Calculated properties

We ran r²SCAN+rVV10 on a free-standing (100) film of 8 cation layers cut from tetragonal (P42/nmc) Hf0.5Zr0.5O2 (indexed on a 3.6 × 3.6 × 5.2 Å cell, Hf and Zr in alternate planes, with 1 × (O added as a peroxide) on each face per 37 Å² cell) (remark: not checked against measurements; it may have no barrier to the lower form; only metastable) and found that its d_7,8 (cation layers numbered from the higher-E_vac surface) is 1.443 Å.